Calculated properties

[PBEsol on HSE06 geometries] gallium(III) nitride, Au substitutional on Ga, charge -1, spin 1/2, about C3v symmetry, nucleus: Ga with 4 N at 1.95 to 1.96 Å, 5.15 Å from the atom with the most spin: quadrupole coupling eQVzz/h of ⁶⁹Ga = 0.23 MHz, net spin on the atom (in its Voronoi cell) = 0.004 electrons